DFT results

Task: estimate the LDA result for PbHgTe2 (P4/mmm).
Answer: computed energy band gap 0.00 eV